1. Si at an Pd site in a-Pd₈₀Si₂₀, mean across local environments, one per site: PBEsol on r²SCAN geometries (remark: not checked against measurements; a learned potential made the glass; only 2 sites gave a value; sites were chosen for an easy hop of the host's atom) barrier to hop into a neighbouring Pd vacancy 0.51 eV